O vacancy near the o-Hf0.5Zr0.5O2(100)/a-Al2O3 interface, z = 5.1 Å into a-Al2O3 (z = 0 at interface 2), bonding neighbors: 3 Al by HSE06 hybrid DFT (remark: one site in one model; shallow levels aren't counted; a lower structure may be missing) -> lowest-energy charge state with the Fermi level at the valence-band maximum of orthorhombic Hf0.5Zr0.5O2 2 e, favoured charge state with the Fermi level at the conduction band edge of orthorhombic Hf0.5Zr0.5O2 0.00 e
V_O + H near the interface of o-Hf0.5Zr0.5O2(100) on amorphous SiO2, in orthorhombic Hf0.5Zr0.5O2, 1.8 Å from interface 2 by r2SCAN meta-GGA (remark: one site in one model; shallow levels aren't counted; the passivant doesn't stay bonded at the defect; its depth differs with its charge) -> lowest-energy charge state with the Fermi level at the valence-band maximum of orthorhombic Hf0.5Zr0.5O2 3 e, favoured charge state with the Fermi level at the conduction band edge of orthorhombic Hf0.5Zr0.5O2 -1 e